{"formula": "monoclinic Co4Hf8As3P", "sg": "Cm, #8", "xc": "r2SCAN", "mean distance from the Co site to its 9 nearest neighbours [Å]": 2.649}